First-principles data

## trigonal BeAuF7 (P3)
r2SCAN+rVV10 results
crystallographic density D_x: 4.40 g cm⁻³
energy above the lowest-energy combination of other phases: 95 meV/atom
atomization energy per atom: 3.27 eV/atom

## orthorhombic Zr2GaSi3 (Pmma), (013) surface
DFT-r2SCAN results
vacuum work function: 4.01 eV

## orthorhombic CsScO2 (Pbca)
DFT-r2SCAN results
formation energy per atom: -2.92 eV/atom

## CoO2 (I41/amd)
r2SCAN+U results
maximum local magnetic moment: 1.01 μB
volume magnetization μ_0M: 0.00 T
ferromagnetic stabilization energy relative to the lowest competing magnetic order: -7 meV per magnetic atom

## tetragonal Ba3Ta4O12 (P4/mmm), face: (0 0 1)
DFT-r2SCAN results
surface energy γ of the (001) face with its energetically favored termination: 0.37 J/m^2
work function Φ of the (001) surface (lowest-energy termination): 1.12 eV

## monoclinic NaGa3O5 (C2/m)
DFT-r2SCAN results
stabilisation energy of the self-trapped hole relative to the delocalised hole: 0.87 eV
STH level depth: 2.10 eV

## BaPtO3 (Pbca)
r2SCAN, for its lowest face results
surface energy γ: 0.54 J/m^2
ionisation potential (IP) of the facet: 3.52 eV

## Zn2Al (P-3m1)
r2SCAN+rVV10 results
crystallographic density D_x: 5.92 g cm⁻³
energy above the lowest-energy combination of other phases: 26 meV/atom
atomization energy per atom: 2.34 eV/atom
DOS at the Fermi level: 0.23 per eV per atom

## Fe4Ni5Al10 (P4/m), (311) surface
DFT-r2SCAN results
surface energy per unit area: 1.94 J/m^2

## monoclinic Cu2CdGeSe2S2 (C2)
r2SCAN+rVV10 results
V/N: 21.1 A^3/atom

## NbCoAl (P4122)
DFT-r2SCAN results
V/N: 14.2 A^3/atom

## orthorhombic Nb2NiSeS4 (Cmcm)
r2SCAN+rVV10 results
V/N: 20.1 A^3/atom

## BeAl2SiO6 (Pnma)
DFT-HSE06 results
calculated energy gap: 7.92 eV

## orthorhombic Ta7PtB8 (Pmmm)
DFT-r2SCAN results
V/N: 11.1 A^3/atom

## monoclinic Sc3Hf3C5 (C2/m)
DFT-r2SCAN results
bulk modulus B: 151 GPa

## triclinic Sb(N3)3 (P-1), (101) surface
r2SCAN+rVV10 results
surface energy per unit area: 0.22 J/m^2